Crystal; Space group; Case; Functional; Mean outward shift of the defect site's first shell of neighbours [Å]; Largest shift of a host atom [Å]
Mo2SSeTe2; P3m1, trigonal; neutral S-on-Se antisite defect (SSe), 24-atom supercell; rev-vdW-DF2; -0.028; 0.030
Y3InC; Pm-3m; neutral Y-on-In antisite, 35-atom cell; r²SCAN; 0.056; 0.066
LiInTa2N4; I-4m2; neutral Ta-on-In antisite, 32-atom cell; GGA-PBEsol; -0.036; 0.112
Ge6SeTe5; Cm, monoclinic; neutral Ge-on-Te antisite defect (GeTe) (site 3 of 5), 36-atom supercell; r²SCAN; -0.227; 0.363
B20 CoGe; P213; neutral Co vacancy, 32-atom cell; GGA-PBEsol; -0.036; 0.094
ordered Ga0.2Al0.8P; Imm2, orthorhombic; neutral Ga-on-P antisite defect (GaP) (next to 4 Al), 30-atom supercell; GGA-PBEsol; 0.103; 0.127
ordered In0.5Ga0.5As; P1, triclinic; neutral missing As atom (VAs) (site 2 of 6), 24-atom supercell; r²SCAN; -0.134; 0.883
Li2MnF4; Cmmm, orthorhombic; neutral missing F atom (VF) (4-fold site), 28-atom supercell; GGA-PBEsol; 0.017; 0.147
Ga2InN3; P3m1; neutral Ga vacancy (site 2 of 2), 24-atom cell; GGA-PBEsol; 0.239; 0.240
AgCuGa2Se4; I-4, tetragonal; neutral missing Ga atom (VGa) (site 2 of 2), 32-atom supercell; GGA-PBEsol; -0.148; 0.156
Zr3NbC4; R-3m; neutral Nb-on-Zr antisite (site 2 of 2), 32-atom cell; GGA-PBEsol; -0.051; 0.051
ordered W0.6Mo0.4N; Cm, monoclinic; neutral missing Mo atom (VMo) (site 1 of 2), 30-atom supercell; r²SCAN; 0.032; 0.120
InGa2Al3N6; P1, triclinic; neutral missing Ga atom (VGa) (site 1 of 2), 24-atom supercell; r²SCAN; 0.232; 0.282
MgGa2GeN4; I-4, tetragonal; neutral missing Mg atom (VMg), 40-atom supercell; GGA-PBEsol; 0.091; 0.093
Nb2V2CN3; Imm2, orthorhombic; neutral Nb-on-vanadium antisite defect (Nb_{V}), 32-atom supercell; r²SCAN; 0.046; 0.055
ordered Hf0.75Ti0.25O2; P-43m, cubic; neutral missing Hf atom (VHf), 24-atom supercell; GGA-PBEsol; 0.229; 0.274
Mo2Ta2S7Se; P3m1, trigonal; neutral missing Mo atom (VMo) (site 1 of 2), 36-atom supercell; PBE+D3(BJ); 0.028; 0.326
Pb4SnTe5; C2/m, monoclinic; neutral Sn-on-Te antisite defect (SnTe) (next to 5 Pb and 1 Sn), 30-atom supercell; GGA-PBEsol; -0.110; 0.208
TaNbAsP; Imm2, orthorhombic; neutral missing P atom (VP), 36-atom supercell; GGA-PBE; 0.017; 0.058
InGa3As2Sb2; P3m1, trigonal; neutral Sb-on-As antisite defect (SbAs) (next to 3 Ga and 1 In), 32-atom supercell at +1.6% (0001) epitaxial strain; GGA-PBE; 0.118; 0.167
LiRuGa4; P4/mmm, tetragonal; neutral missing Li atom (VLi), 24-atom supercell; GGA-PBE; -0.063; 0.089
ScGa2AlO6; R3, rhombohedral; neutral missing Ga atom (VGa) (site 2 of 2), 40-atom supercell; GGA-PBE; 0.187; 0.268
zinc-blende InN; -; neutral missing N atom (VN), 32-atom supercell; GGA-PBEsol; -0.048; 0.048
GaAlNAs; R3m, rhombohedral; neutral As-on-N antisite defect (AsN), 28-atom supercell; GGA-PBEsol; 0.464; 0.464
Sb3As; R-3m, rhombohedral; neutral missing As atom (VAs), 32-atom supercell at +1.5% (0001) epitaxial strain; GGA-PBE; -0.486; 0.487
TiTaTe4; P-3m1, trigonal; neutral missing Te atom (VTe) (next to 3 Ta), 24-atom supercell; PBE+D3(BJ); -0.317; 0.410
β-Nb2N; -; neutral missing Nb atom (VNb), 27-atom supercell; GGA-PBEsol; 0.040; 0.120
A15 Ti3Ir; -; neutral Ti-on-Ir antisite defect (TiIr), 32-atom supercell; r²SCAN; 0.074; 0.075
SnGeSi4N8; Pm; neutral Sn-on-Si antisite (site 1 of 4), 28-atom cell; GGA-PBEsol; 0.202; 0.252
In2GaAlN4; Pm; neutral Ga-on-Al antisite, 32-atom cell; GGA-PBE; 0.062; 0.064
CaZrPt6B; P4mm, tetragonal; neutral missing Ca atom (VCa), 36-atom supercell; GGA-PBEsol; -0.035; 0.119
B2Al3P4As; R3m, rhombohedral; neutral B-on-Al antisite defect (BAl) (site 3 of 3), 40-atom supercell; r²SCAN; -0.246; 0.274